Computed values

[HISS] substitutional nitrogen (N_O) near the interface in an amorphous SiO2-on-InGaZnO4 stack, both layers amorphous, d_int = 1.3 Å (in a-SiO2, from interface #1) (remark: one site in one model; shallow levels aren't counted): equilibrium charge state for E_F = E_VBM of a-InGaZnO4 = 1 e, q(E_F = E_CBM), a-InGaZnO4 = -1 e